Calculated properties

With HSE06, we obtain for SrCuAs [P6_3/mmc] a ΔE_f of -0.95 eV atom⁻¹.
With HSE06, we obtain for Ca4AsSbO [I4mm] (biaxially strained by -0.8% in the (100) plane) a V/N of 24.1 Å^3/atom.